Computed values

compound	symmetry	method	remark	energy of mixing from LiGeNO and LiZrNO in the Pmmn structure [meV/atom]
Li2ZrGeN2O2	Pmm2	RPA@r2SCAN	doubtful: the cell and its end members may not have kept one structure	128.3